{"compound": "Mg₂ZrTiO₆", "space_group": "P4/mmm", "system": "under a pressure of 5 GPa, initially Cmmm", "method": "SevenNet-0 (machine-learned potential)", "enthalpy relative to the P4/mmm structure [meV/atom]": 0.000}
{"compound": "ScAlN2", "space_group": "I41/amd", "system": "at 9 GPa", "method": "PET-MAD-S 1.6 (machine-learned potential)", "enthalpy relative to the P4/mmm structure [meV/atom]": -78.57}
{"compound": "NaLaSn2O6", "space_group": "Fm-3m", "system": "at 12 GPa", "method": "PBEsol+SOC", "remark": "doubtful: it includes the strain energy of another functional's geometry", "enthalpy relative to the P4/mmm structure [meV/atom]": 71.85}
{"compound": "CoPd₃", "space_group": "P6₃/mmc", "system": "at p = 4 GPa", "method": "EAM (force field)", "enthalpy relative to the P4/mmm structure [meV/atom]": -44.22}